Relaxed structures from a DFT study of the reaction O-Zr(NMe2)3* + O → O-Zr(NMe2)2(NMeCH2)* + OH (hydrogen abstraction by a radical; following O-H* + Zr(NMe2)4 → O-Zr(NMe2)3* + HNMe2; the grafted Zr is bonded to two O of the surface) on hydroxylated monoclinic ZrO2(-111), with 4.5 bridging OH per nm²

They can include metastable forms, forms that only their symmetry keeps from distorting, and reference structures, such as a clean host or a free molecule. Many lattices were held, and may come from another functional. Learned potentials proposed many of the starting structures, and made any amorphous part.

A slab (6 C, 29 H, 3 N, 78 O and 37 Zr atoms), relaxed in r2SCAN+rVV10 with the first 45 atoms held:
153
Lattice="11.9703 0 0 -4.9808 11.1149 0 0 0 27.5" pbc="T T F"
H 0.136 2.003 6.001
H 6.455 5.707 6.001
H 0.808 9.414 6
H 7.439 2.71 6.131
H 1.79 6.416 6.131
H -3.862 10.115 6.135
O -0.314 2.757 6.399
O 6.005 6.461 6.4
O 0.357 10.167 6.4
O 7.946 3.331 6.665
O 2.297 7.037 6.664
O -3.355 10.739 6.665
O 10.665 0.424 7.316
O 5.014 4.129 7.315
O -0.636 7.834 7.316
O 4.15 0.677 7.63
O 8.146 0.699 7.563
Zr 9.684 2.355 7.648
O -1.501 4.382 7.631
O 2.496 4.404 7.561
Zr 4.033 6.059 7.648
O -3.154 8.109 7.562
O 4.819 8.087 7.63
Zr -1.617 9.764 7.648
Zr 3.741 2.632 8.046
Zr -1.91 6.337 8.046
Zr 4.411 10.042 8.046
Zr 6.226 0.108 8.101
Zr 0.575 3.813 8.1
Zr 6.894 7.518 8.101
O 1.75 2.014 8.175
O 8.07 5.719 8.178
O 2.42 9.424 8.178
Zr 0.501 0.4 8.405
Zr 6.821 4.106 8.405
Zr 1.17 7.811 8.405
O 5.89 2.14 8.743
O 0.24 5.845 8.743
O 6.559 9.55 8.743
O -0.659 2.231 9.026
O 5.661 5.936 9.027
O 0.01 9.641 9.027
O 8.57 3.07 9.241
O 2.919 6.775 9.241
O -2.731 10.48 9.24
O 3.792 3.009 9.979
O -1.863 6.694 9.995
O 4.471 10.427 9.999
O 6.688 0.184 10.318
O 1.019 3.903 10.308
O 7.355 7.595 10.341
O 0.243 0.315 10.548
O 6.569 4.019 10.544
O 0.914 7.726 10.546
Zr 5.563 2.025 10.842
Zr -0.093 5.733 10.84
Zr 6.214 9.457 10.887
O 4.25 0.467 11.04
O 4.919 7.873 11.031
O -1.408 4.164 11.076
Zr -0.276 2.336 11.172
Zr 6.04 6.036 11.166
Zr 0.395 9.748 11.162
Zr -2.68 10.96 11.249
Zr 8.615 3.527 11.289
Zr 2.97 7.264 11.257
O 9.75 1.728 11.44
O 4.08 5.445 11.387
O -1.574 9.13 11.39
Zr 8.458 0.143 11.615
Zr 2.773 3.876 11.565
Zr -2.879 7.563 11.594
O 1.787 1.879 11.86
O 8.101 5.536 11.926
O 2.464 9.292 11.895
O 7.296 1.978 12.093
O 1.639 5.697 12.107
O -3.996 9.41 12.13
O 4.552 2.973 12.401
O -1.096 6.612 12.44
O 5.234 10.305 12.494
O -0.218 2.788 13.212
O 6.075 6.475 13.202
O 0.414 10.13 13.179
O 3.309 7.332 13.382
O -2.327 11.075 13.388
O 8.921 3.588 13.549
O 8.155 0.067 13.736
O 2.438 3.749 13.671
O -3.235 7.445 13.69
Zr 1.53 1.767 14
Zr 2.163 9.182 14.017
Zr 7.809 5.455 14.054
O 0.255 0.181 14.341
Zr 2.141 5.794 14.318
Zr -3.548 9.489 14.314
O 5.655 1.416 14.447
Zr 7.628 2.004 14.374
Zr 4.545 3.244 14.356
Zr -1.061 6.979 14.372
O 0.941 7.586 14.353
O 6.572 3.845 14.514
Zr 5.269 10.668 14.557
Zr -1.241 3.641 14.817
O 4.168 5.224 14.783
Zr 4.956 7.232 14.783
O -1.486 8.908 14.774
Zr -0.702 10.951 14.764
O 0.197 5.204 14.858
O 6.507 8.886 14.859
O 3.977 9.112 15.036
O 9.818 1.657 15.107
O -2.334 5.471 15.079
O 3.284 1.786 15.161
O 0.519 2.597 15.731
O 1.098 10.112 15.74
O 6.699 6.315 15.78
O 3.017 6.825 16.049
O -2.58 10.547 16.022
H 1.597 10.857 16.125
H 1.071 3.208 16.23
H 7.198 7.007 16.231
H 1.997 0.224 16.394
O 7.518 1.565 16.409
H 2.549 7.581 16.426
H 8.132 4.262 16.966
N 5.271 10.739 16.978
H 0.039 0.799 17.052
Zr 9.242 1.552 17.235
N 10.147 3.571 17.171
H 7.298 10.186 17.315
H 3.639 9.484 17.449
H 9.271 5.49 17.506
H 5.215 8.677 17.486
C 6.605 11.014 17.519
C 9.018 4.426 17.589
C 4.69 9.621 17.714
H -0.206 4.788 17.847
H 0.036 3.041 18.054
C -0.709 3.839 18.09
H 11.561 0.035 18.612
H 8.741 4.213 18.632
H 4.761 9.785 18.799
H 6.864 1.258 18.949
H -1.069 3.912 19.125
N 8.938 1.434 19.297
C 7.574 1.271 19.781
H 10.89 1.607 20.067
H 7.452 0.333 20.347
C 9.86 1.467 20.409
H 7.287 2.096 20.454
H 9.827 0.536 20.999
H 9.628 2.292 21.105

A slab (6 C, 29 H, 3 N, 78 O and 37 Zr atoms), relaxed in r2SCAN+rVV10 with the first 45 atoms held:
153
Lattice="11.9703 0 0 -4.9808 11.1149 0 0 0 30" pbc="T T F"
H 0.136 2.003 6.001
H 6.455 5.707 6.001
H 0.808 9.414 6
H 7.439 2.711 6.131
H 1.79 6.416 6.131
H -3.862 10.115 6.135
O -0.314 2.757 6.399
O 6.005 6.461 6.4
O 0.357 10.167 6.4
O 7.946 3.331 6.665
O 2.297 7.037 6.664
O -3.355 10.739 6.665
O 10.665 0.424 7.316
O 5.014 4.129 7.315
O -0.636 7.834 7.316
O 4.149 0.677 7.63
O 8.146 0.699 7.563
Zr 9.684 2.355 7.648
O -1.501 4.382 7.631
O 2.496 4.404 7.561
Zr 4.033 6.059 7.648
O -3.155 8.109 7.562
O 4.819 8.087 7.63
Zr -1.617 9.764 7.648
Zr 3.741 2.632 8.046
Zr -1.91 6.337 8.046
Zr 4.411 10.042 8.046
Zr 6.226 0.108 8.101
Zr 0.575 3.813 8.1
Zr 6.894 7.518 8.101
O 1.751 2.014 8.175
O 8.07 5.719 8.178
O 2.42 9.424 8.178
Zr 0.501 0.4 8.405
Zr 6.821 4.106 8.405
Zr 1.17 7.811 8.405
O 5.89 2.14 8.743
O 0.24 5.845 8.743
O 6.559 9.55 8.743
O -0.659 2.231 9.026
O 5.661 5.936 9.027
O 0.01 9.641 9.027
O 8.57 3.07 9.241
O 2.919 6.775 9.241
O -2.731 10.48 9.241
O 3.786 2.99 9.995
O -1.849 6.723 9.998
O 4.463 10.419 9.979
O 6.67 0.197 10.308
O 1.034 3.891 10.341
O 7.36 7.595 10.318
O 0.25 0.315 10.543
O 6.564 4.022 10.545
O 0.914 7.725 10.548
Zr 5.554 2.029 10.84
Zr 6.238 9.436 10.841
Zr -0.108 5.751 10.887
O -1.403 4.168 11.03
O 4.923 7.879 11.04
O 4.245 0.46 11.077
Zr -0.283 2.332 11.165
Zr 6.047 6.045 11.162
Zr 2.973 7.254 11.249
Zr 0.4 9.745 11.171
Zr 8.617 3.558 11.256
Zr -2.683 10.939 11.289
O 9.729 1.741 11.386
O 4.078 5.425 11.391
O -1.547 9.14 11.44
Zr 8.425 0.171 11.564
Zr 2.769 3.86 11.595
Zr -2.84 7.557 11.615
O 1.782 1.832 11.925
O 8.114 5.588 11.895
O 2.46 9.288 11.86
O 7.288 1.992 12.107
O 1.656 5.706 12.129
O -4.001 9.389 12.093
O 4.554 2.907 12.441
O 5.227 10.385 12.4
O -1.085 6.601 12.492
O -0.246 2.767 13.2
O 6.068 6.43 13.18
O 0.454 10.199 13.21
O 8.96 3.626 13.381
O 3.326 7.369 13.388
O -2.378 10.999 13.548
O 8.09 0.045 13.67
O 2.417 3.742 13.69
O -3.142 7.478 13.736
Zr 7.816 5.479 14.016
Zr 2.202 9.176 14
Zr 1.489 1.75 14.052
Zr 7.791 2.088 14.314
Zr 2.104 5.785 14.313
O 0.927 7.591 14.339
Zr 4.591 3.277 14.373
O 6.593 3.882 14.35
Zr -3.666 9.414 14.377
Zr 5.22 10.655 14.356
O 0.257 0.141 14.518
O 6.329 8.827 14.452
Zr -1.049 6.962 14.556
O 9.82 1.519 14.781
Zr -1.366 3.525 14.78
O 4.166 5.205 14.777
Zr 4.952 7.248 14.766
Zr -0.568 11.055 14.811
O 5.848 1.502 14.856
O 0.188 5.179 14.854
O -2.341 5.406 15.034
O 3.318 1.768 15.078
O -1.475 9.07 15.103
O 3.957 9.197 15.159
O 6.75 6.406 15.744
O 1.191 10.009 15.729
O 0.381 2.614 15.778
O 8.666 3.119 16.047
O 3.069 6.845 16.022
H 7.25 7.153 16.126
H 0.876 3.318 16.213
H 1.744 10.619 16.228
H 8.197 3.874 16.424
H 2.665 7.637 16.394
O -3.771 8.961 16.408
H 1.802 0.531 16.963
N -1.044 7.031 16.965
H 0.704 8.219 17.046
Zr -2.042 8.963 17.23
N -1.153 10.986 17.169
H 0.983 6.497 17.329
H 9.294 5.78 17.442
H 2.924 1.779 17.49
H -1.102 4.971 17.481
C 0.281 7.32 17.517
C 2.686 0.712 17.583
C -1.626 5.917 17.706
H 5.436 1.125 17.794
H 0.721 10.502 18.045
C 4.947 0.177 18.066
H 2.414 0.505 18.629
H 0.241 7.468 18.609
H -1.553 6.086 18.789
H 7.625 8.355 18.928
H 4.598 0.274 19.103
N -2.314 8.798 19.292
C -3.64 8.43 19.762
H -0.395 9.182 20.065
H 8.339 7.459 20.285
C -1.397 8.903 20.403
H -4.04 9.175 20.47
H -1.31 7.952 20.957
H -1.725 9.664 21.131

A slab (6 C, 28 H, 3 N, 78 O and 37 Zr atoms, net moment 1 μB), relaxed in r2SCAN+rVV10 with the first 45 atoms held:
152
Lattice="11.9703 0 0 -4.9808 11.1149 0 0 0 30" pbc="T T F"
H 0.136 2.003 6.001
H 6.455 5.707 6.001
H 0.808 9.414 6
H 7.439 2.711 6.131
H 1.79 6.416 6.131
H -3.862 10.115 6.135
O -0.314 2.757 6.399
O 6.005 6.461 6.4
O 0.357 10.167 6.4
O 7.946 3.331 6.665
O 2.297 7.037 6.664
O -3.355 10.739 6.665
O 10.665 0.424 7.316
O 5.014 4.129 7.315
O -0.636 7.834 7.316
O 4.149 0.677 7.63
O 8.146 0.699 7.563
Zr 9.684 2.355 7.648
O -1.501 4.382 7.631
O 2.496 4.404 7.561
Zr 4.033 6.059 7.648
O -3.155 8.109 7.562
O 4.819 8.087 7.63
Zr -1.617 9.764 7.648
Zr 3.741 2.632 8.046
Zr -1.91 6.337 8.046
Zr 4.411 10.042 8.046
Zr 6.226 0.108 8.101
Zr 0.575 3.813 8.1
Zr 6.894 7.518 8.101
O 1.751 2.014 8.175
O 8.07 5.719 8.178
O 2.42 9.424 8.178
Zr 0.501 0.4 8.405
Zr 6.821 4.106 8.405
Zr 1.17 7.811 8.405
O 5.89 2.14 8.743
O 0.24 5.845 8.743
O 6.559 9.55 8.743
O -0.659 2.231 9.026
O 5.661 5.936 9.027
O 0.01 9.641 9.027
O 8.57 3.07 9.241
O 2.919 6.775 9.241
O -2.731 10.48 9.241
O 3.786 2.989 9.994
O -1.849 6.722 9.999
O 4.463 10.419 9.979
O 6.67 0.197 10.308
O 1.034 3.89 10.341
O 7.36 7.595 10.318
O 0.25 0.315 10.543
O 6.565 4.022 10.545
O 0.914 7.725 10.548
Zr 5.554 2.029 10.84
Zr 6.238 9.436 10.841
Zr -0.108 5.751 10.887
O -1.403 4.168 11.029
O 4.922 7.878 11.039
O 4.245 0.46 11.077
Zr -0.283 2.331 11.165
Zr 6.047 6.045 11.162
Zr 2.973 7.254 11.249
Zr 0.4 9.745 11.172
Zr 8.617 3.559 11.256
Zr -2.682 10.939 11.289
O 9.729 1.741 11.386
O 4.078 5.425 11.391
O -1.547 9.139 11.44
Zr 8.425 0.171 11.563
Zr 2.769 3.859 11.595
Zr -2.839 7.556 11.615
O 1.782 1.831 11.926
O 8.115 5.588 11.895
O 2.461 9.288 11.86
O 7.288 1.993 12.106
O 1.656 5.705 12.13
O -4 9.389 12.093
O 4.553 2.907 12.441
O 5.226 10.386 12.399
O -1.085 6.599 12.494
O -0.245 2.766 13.201
O 6.067 6.43 13.18
O 0.454 10.198 13.211
O 8.961 3.627 13.382
O 3.326 7.368 13.388
O -2.377 10.999 13.551
O 8.09 0.045 13.669
O 2.416 3.741 13.691
O -3.14 7.479 13.738
Zr 7.816 5.479 14.016
Zr 2.201 9.176 14
Zr 1.49 1.75 14.054
Zr 7.792 2.088 14.314
Zr 2.103 5.784 14.314
O 0.926 7.589 14.34
Zr 4.591 3.278 14.373
O 6.593 3.883 14.35
O 6.328 8.827 14.448
Zr -3.671 9.414 14.377
Zr 5.218 10.655 14.354
O 0.254 0.14 14.513
Zr -1.048 6.957 14.559
O 9.819 1.519 14.781
Zr -1.366 3.523 14.782
O 4.166 5.206 14.775
Zr 4.95 7.247 14.766
Zr -0.565 11.06 14.815
O 5.848 1.503 14.852
O 0.187 5.177 14.854
O -2.343 5.404 15.038
O 3.318 1.771 15.083
O -1.468 9.069 15.108
O 3.956 9.197 15.158
O 6.75 6.408 15.742
O 1.193 10.01 15.727
O 0.38 2.61 15.78
O 8.665 3.117 16.049
O 3.07 6.844 16.022
H 7.251 7.155 16.123
H 0.876 3.305 16.228
H 1.748 10.612 16.234
H 8.197 3.872 16.428
H 2.662 7.633 16.396
O -3.774 8.963 16.407
H 1.814 0.502 16.978
N -1.044 7.031 16.97
H 0.699 8.227 17.049
Zr -2.03 8.971 17.206
N -1.129 10.988 17.172
H 0.985 6.508 17.343
H 9.298 5.775 17.448
H 2.918 1.766 17.498
H -1.094 4.975 17.507
C 0.28 7.33 17.526
C 2.7 0.696 17.594
C -1.625 5.921 17.718
H 5.45 1.146 17.786
H 0.752 10.525 18.046
C 4.972 0.194 18.066
H 2.44 0.489 18.643
H 0.235 7.485 18.616
H -1.557 6.099 18.802
H 7.785 8.298 18.848
H 4.624 0.291 19.102
N -2.197 8.837 19.343
C -3.553 8.434 19.733
H -0.326 9.284 20.2
H 8.432 7.488 20.291
C -1.35 8.982 20.385
H -4.023 9.198 20.364
H -1.675 8.791 21.403

A slab (6 C, 28 H, 3 N, 78 O and 37 Zr atoms, net moment 1 μB), relaxed in r2SCAN+rVV10 with the first 45 atoms held:
152
Lattice="11.9703 0 0 -4.9808 11.1149 0 0 0 30" pbc="T T F"
H 0.136 2.003 6.001
H 6.455 5.707 6.001
H 0.808 9.414 6
H 7.439 2.711 6.131
H 1.79 6.416 6.131
H -3.862 10.115 6.135
O -0.314 2.757 6.399
O 6.005 6.461 6.4
O 0.357 10.167 6.4
O 7.946 3.331 6.665
O 2.297 7.037 6.664
O -3.355 10.739 6.665
O 10.665 0.424 7.316
O 5.014 4.129 7.315
O -0.636 7.834 7.316
O 4.149 0.677 7.63
O 8.146 0.699 7.563
Zr 9.684 2.355 7.648
O -1.501 4.382 7.631
O 2.496 4.404 7.561
Zr 4.033 6.059 7.648
O -3.155 8.109 7.562
O 4.819 8.087 7.63
Zr -1.617 9.764 7.648
Zr 3.741 2.632 8.046
Zr -1.91 6.337 8.046
Zr 4.411 10.042 8.046
Zr 6.226 0.108 8.101
Zr 0.575 3.813 8.1
Zr 6.894 7.518 8.101
O 1.751 2.014 8.175
O 8.07 5.719 8.178
O 2.42 9.424 8.178
Zr 0.501 0.4 8.405
Zr 6.821 4.106 8.405
Zr 1.17 7.811 8.405
O 5.89 2.14 8.743
O 0.24 5.845 8.743
O 6.559 9.55 8.743
O -0.659 2.231 9.026
O 5.661 5.936 9.027
O 0.01 9.641 9.027
O 8.57 3.07 9.241
O 2.919 6.775 9.241
O -2.731 10.48 9.241
O 3.786 2.989 9.994
O -1.848 6.722 9.997
O 4.463 10.42 9.978
O 6.67 0.199 10.309
O 1.034 3.888 10.338
O 7.358 7.594 10.316
O 0.251 0.316 10.542
O 6.565 4.022 10.545
O 0.913 7.725 10.547
Zr 5.554 2.03 10.841
Zr 6.236 9.436 10.84
Zr -0.103 5.748 10.88
O -1.401 4.169 11.029
O 4.922 7.878 11.039
O 4.244 0.459 11.075
Zr -0.283 2.331 11.166
Zr 6.046 6.044 11.164
Zr 2.972 7.253 11.25
Zr 0.399 9.746 11.172
Zr 8.617 3.561 11.256
Zr -2.682 10.938 11.288
O 9.729 1.743 11.385
O 4.078 5.424 11.39
O -1.547 9.137 11.44
Zr 8.426 0.173 11.564
Zr 2.769 3.858 11.596
Zr -2.846 7.558 11.607
O 1.783 1.83 11.928
O 8.113 5.589 11.894
O 2.461 9.288 11.859
O 7.29 1.996 12.107
O 1.655 5.703 12.124
O -4.001 9.389 12.087
O 4.554 2.908 12.441
O 5.228 10.389 12.399
O -1.088 6.6 12.488
O -0.247 2.76 13.201
O 6.067 6.432 13.182
O 0.454 10.202 13.211
O 8.964 3.636 13.385
O 3.326 7.365 13.39
O -2.376 10.994 13.554
O 8.091 0.044 13.667
O 2.417 3.74 13.692
O -3.142 7.477 13.728
Zr 7.816 5.482 14.021
Zr 2.205 9.176 13.998
Zr 1.489 1.746 14.053
Zr 7.79 2.088 14.314
O 6.594 3.883 14.346
Zr 2.097 5.782 14.319
O 0.922 7.593 14.319
Zr 4.591 3.277 14.373
O 6.327 8.823 14.444
Zr -3.665 9.411 14.381
Zr 5.22 10.653 14.355
O 0.255 0.137 14.517
Zr -1.052 6.961 14.526
O 9.818 1.519 14.777
Zr -1.367 3.528 14.78
O 0.174 5.175 14.828
O 4.17 5.208 14.774
Zr 4.946 7.246 14.766
Zr -0.569 11.051 14.819
O 5.847 1.504 14.855
O 3.318 1.766 15.08
O -2.346 5.418 15.064
O -1.466 9.05 15.108
O 3.957 9.19 15.158
O 6.744 6.405 15.745
O 1.205 10.029 15.719
O 0.378 2.614 15.778
O 8.664 3.118 16.05
O 3.022 6.815 16.028
H 7.246 7.145 16.137
H 0.883 3.3 16.229
H 1.759 10.63 16.227
H 8.192 3.873 16.423
H 2.569 7.566 16.431
O -3.764 8.97 16.397
H 0.668 8.362 16.87
H 1.784 0.539 16.967
N -0.95 6.998 16.977
N -1.175 10.983 17.181
Zr -2.041 8.951 17.255
H 2.913 1.782 17.496
H -0.796 4.969 17.534
H -2.443 5.623 17.531
C 0.152 7.639 17.497
C 2.668 0.717 17.588
C -1.405 5.856 17.767
H 5.372 1.14 17.867
H 0.712 10.513 18.034
C 4.916 0.163 18.094
H 0.6 7.297 18.426
H 2.391 0.513 18.634
H -1.316 6.06 18.841
H 7.375 8.805 18.885
H 4.565 0.199 19.135
N -2.527 8.835 19.275
C -3.906 8.81 19.734
H -0.576 8.869 20.066
H 7.859 7.919 20.349
C -1.618 8.847 20.401
H -4.138 9.691 20.355
H -1.747 7.958 21.04
H -1.783 9.727 21.046

A slab (6 C, 28 H, 3 N, 78 O and 37 Zr atoms, net moment 1 μB), relaxed in r2SCAN+rVV10 with the first 45 atoms held:
152
Lattice="11.9703 0 0 -4.9808 11.1149 0 0 0 30" pbc="T T F"
H 0.136 2.003 6.001
H 6.455 5.707 6.001
H 0.808 9.414 6
H 7.439 2.711 6.131
H 1.79 6.416 6.131
H -3.862 10.115 6.135
O -0.314 2.757 6.399
O 6.005 6.461 6.4
O 0.357 10.167 6.4
O 7.946 3.331 6.665
O 2.297 7.037 6.664
O -3.355 10.739 6.665
O 10.665 0.424 7.316
O 5.014 4.129 7.315
O -0.636 7.834 7.316
O 4.149 0.677 7.63
O 8.146 0.699 7.563
Zr 9.684 2.355 7.648
O -1.501 4.382 7.631
O 2.496 4.404 7.561
Zr 4.033 6.059 7.648
O -3.155 8.109 7.562
O 4.819 8.087 7.63
Zr -1.617 9.764 7.648
Zr 3.741 2.632 8.046
Zr -1.91 6.337 8.046
Zr 4.411 10.042 8.046
Zr 6.226 0.108 8.101
Zr 0.575 3.813 8.1
Zr 6.894 7.518 8.101
O 1.751 2.014 8.175
O 8.07 5.719 8.178
O 2.42 9.424 8.178
Zr 0.501 0.4 8.405
Zr 6.821 4.106 8.405
Zr 1.17 7.811 8.405
O 5.89 2.14 8.743
O 0.24 5.845 8.743
O 6.559 9.55 8.743
O -0.659 2.231 9.026
O 5.661 5.936 9.027
O 0.01 9.641 9.027
O 8.57 3.07 9.241
O 2.919 6.775 9.241
O -2.731 10.48 9.241
O 3.786 2.989 9.995
O -1.849 6.722 9.998
O 4.463 10.418 9.979
O 6.669 0.197 10.308
O 1.034 3.89 10.341
O 7.36 7.595 10.318
O 0.25 0.314 10.543
O 6.564 4.022 10.545
O 0.913 7.725 10.548
Zr 5.554 2.029 10.841
Zr 6.237 9.436 10.841
Zr -0.108 5.751 10.887
O -1.403 4.168 11.03
O 4.922 7.878 11.04
O 4.245 0.459 11.078
Zr -0.283 2.331 11.166
Zr 6.047 6.045 11.163
Zr 2.972 7.254 11.249
Zr 0.399 9.745 11.171
Zr 8.617 3.558 11.256
Zr -2.683 10.939 11.29
O 9.729 1.741 11.386
O 4.077 5.425 11.391
O -1.548 9.139 11.441
Zr 8.425 0.171 11.564
Zr 2.769 3.859 11.596
Zr -2.84 7.556 11.615
O 1.782 1.831 11.927
O 8.114 5.588 11.895
O 2.46 9.288 11.86
O 7.287 1.992 12.106
O 1.655 5.705 12.13
O -4.001 9.389 12.094
O 4.553 2.907 12.441
O 5.226 10.385 12.399
O -1.086 6.599 12.493
O -0.246 2.766 13.201
O 6.066 6.429 13.18
O 0.453 10.197 13.211
O 8.959 3.626 13.381
O 3.325 7.368 13.388
O -2.378 10.998 13.551
O 8.089 0.044 13.669
O 2.416 3.741 13.691
O -3.141 7.478 13.737
Zr 7.815 5.479 14.017
Zr 2.201 9.175 14.001
Zr 1.489 1.749 14.054
Zr 7.791 2.088 14.314
Zr 2.102 5.784 14.314
O 0.925 7.589 14.34
Zr 4.59 3.277 14.374
O 6.592 3.883 14.353
O 6.327 8.827 14.448
Zr -3.671 9.414 14.375
Zr 5.217 10.655 14.355
O 0.254 0.14 14.516
Zr -1.049 6.956 14.558
O 9.818 1.518 14.781
Zr -1.367 3.523 14.782
O 4.165 5.205 14.777
Zr 4.95 7.247 14.766
Zr -0.566 11.059 14.814
O 5.847 1.502 14.853
O 0.186 5.177 14.854
O -2.343 5.403 15.036
O 3.317 1.769 15.082
O -1.472 9.069 15.107
O 3.956 9.196 15.158
O 6.75 6.409 15.743
O 1.192 10.009 15.727
O 0.379 2.61 15.779
O 8.665 3.116 16.048
O 3.068 6.844 16.022
H 7.25 7.158 16.12
H 0.875 3.309 16.223
H 1.745 10.613 16.234
H 8.196 3.871 16.424
H 2.661 7.634 16.396
O -3.778 8.959 16.406
H 1.816 0.508 16.981
N -1.049 7.028 16.969
H 0.695 8.223 17.051
Zr -2.034 8.967 17.205
N -1.131 10.983 17.174
H 0.98 6.502 17.336
H 9.289 5.777 17.447
H 2.927 1.767 17.498
H -1.106 4.97 17.493
C 0.276 7.324 17.525
C 2.703 0.698 17.596
C -1.632 5.916 17.713
H 5.458 1.127 17.788
H 0.746 10.504 18.048
C 4.972 0.179 18.068
H 2.443 0.493 18.646
H 0.231 7.473 18.615
H -1.557 6.087 18.797
H 7.782 8.298 18.839
H 4.626 0.279 19.104
N -2.199 8.823 19.342
C -3.551 8.404 19.724
H 8.438 7.439 20.247
H -0.327 9.252 20.205
C -1.355 8.965 20.386
H -4.019 9.144 20.386
H -1.688 8.786 21.404

A slab (6 C, 29 H, 3 N, 78 O and 37 Zr atoms), relaxed in r2SCAN+rVV10 with the first 45 atoms held:
153
Lattice="11.9703 0 0 -4.9808 11.1149 0 0 0 27.5" pbc="T T F"
H 0.136 2.003 6.001
H 6.455 5.707 6.001
H 0.808 9.414 6
H 7.439 2.711 6.131
H 1.79 6.416 6.131
H -3.862 10.115 6.135
O -0.314 2.757 6.399
O 6.005 6.461 6.4
O 0.357 10.167 6.4
O 7.946 3.331 6.665
O 2.297 7.037 6.664
O -3.355 10.739 6.665
O 10.665 0.424 7.316
O 5.014 4.129 7.315
O -0.636 7.834 7.316
O 4.149 0.677 7.63
O 8.146 0.699 7.563
Zr 9.684 2.355 7.648
O -1.501 4.382 7.631
O 2.496 4.404 7.561
Zr 4.033 6.059 7.648
O -3.155 8.109 7.562
O 4.819 8.087 7.63
Zr -1.617 9.764 7.647
Zr 3.741 2.632 8.046
Zr -1.91 6.337 8.046
Zr 4.411 10.042 8.046
Zr 6.226 0.108 8.101
Zr 0.575 3.813 8.1
Zr 6.894 7.518 8.101
O 1.751 2.014 8.175
O 8.07 5.719 8.178
O 2.42 9.424 8.178
Zr 0.501 0.4 8.405
Zr 6.821 4.106 8.405
Zr 1.17 7.811 8.405
O 5.89 2.14 8.743
O 0.24 5.845 8.743
O 6.559 9.55 8.743
O -0.659 2.231 9.026
O 5.661 5.936 9.027
O 0.01 9.641 9.027
O 8.57 3.07 9.241
O 2.919 6.775 9.241
O -2.731 10.48 9.241
O 3.785 2.989 9.995
O -1.849 6.722 9.999
O 4.463 10.419 9.979
O 6.669 0.198 10.308
O 1.034 3.89 10.341
O 7.359 7.595 10.318
O 0.25 0.314 10.543
O 6.564 4.022 10.546
O 0.913 7.724 10.549
Zr 5.554 2.029 10.841
Zr 6.238 9.435 10.842
Zr -0.108 5.751 10.888
O -1.403 4.168 11.031
O 4.921 7.878 11.041
O 4.244 0.46 11.077
Zr -0.282 2.331 11.166
Zr 6.046 6.044 11.162
Zr 2.971 7.254 11.25
Zr 0.398 9.746 11.171
Zr 8.618 3.559 11.256
Zr -2.683 10.939 11.287
O 9.73 1.741 11.386
O 4.077 5.424 11.39
O -1.548 9.139 11.44
Zr 8.426 0.172 11.563
Zr 2.768 3.858 11.596
Zr -2.84 7.556 11.616
O 1.781 1.831 11.928
O 8.114 5.588 11.894
O 2.459 9.288 11.859
O 7.288 1.992 12.107
O 1.654 5.704 12.131
O -4 9.389 12.092
O 4.553 2.907 12.441
O 5.226 10.385 12.4
O -1.085 6.601 12.496
O -0.246 2.767 13.202
O 6.067 6.429 13.179
O 0.452 10.197 13.211
O 8.959 3.627 13.381
O 3.324 7.369 13.388
O -2.378 10.998 13.549
O 8.09 0.044 13.669
O 2.415 3.739 13.693
O -3.143 7.478 13.737
Zr 7.816 5.478 14.015
Zr 2.201 9.176 13.999
Zr 1.489 1.749 14.056
Zr 7.789 2.087 14.315
Zr 2.101 5.783 14.316
O 0.924 7.59 14.339
Zr 4.591 3.276 14.373
O 6.592 3.882 14.351
O 6.329 8.826 14.448
Zr -3.667 9.413 14.377
Zr 5.219 10.654 14.355
O 0.256 0.139 14.521
Zr -1.05 6.963 14.561
O 9.818 1.518 14.782
Zr -1.368 3.524 14.783
O 4.165 5.204 14.777
Zr 4.951 7.247 14.764
Zr -0.568 11.051 14.814
O 5.848 1.5 14.858
O 0.187 5.179 14.86
O -2.343 5.406 15.037
O 3.319 1.766 15.079
O -1.478 9.069 15.108
O 3.957 9.196 15.159
O 6.749 6.407 15.74
O 1.19 10.006 15.731
O 0.379 2.613 15.781
O 8.665 3.118 16.048
O 3.065 6.843 16.022
H 7.25 7.152 16.123
H 0.873 3.318 16.216
H 1.744 10.615 16.229
H 8.197 3.873 16.424
H 2.659 7.634 16.393
O -3.774 8.961 16.409
H 1.806 0.537 16.966
N -1.047 7.036 16.98
H 0.701 8.223 17.069
Zr -2.05 8.966 17.239
N -1.151 10.984 17.178
H 0.978 6.501 17.359
H 2.932 1.783 17.488
H -1.107 4.976 17.5
H 9.289 5.784 17.453
C 0.275 7.326 17.541
C 2.691 0.717 17.586
C -1.632 5.922 17.721
H 5.44 1.12 17.808
C 4.949 0.171 18.078
H 0.721 10.495 18.055
H 2.416 0.517 18.633
H 0.229 7.477 18.632
H -1.564 6.093 18.805
H 7.587 8.349 18.921
H 4.598 0.268 19.115
N -2.356 8.799 19.298
C -3.684 8.428 19.761
H -0.444 9.19 20.087
H 8.295 7.458 20.285
C -1.448 8.908 20.417
H -4.091 9.173 20.464
H -1.362 7.957 20.971
H -1.785 9.668 21.141
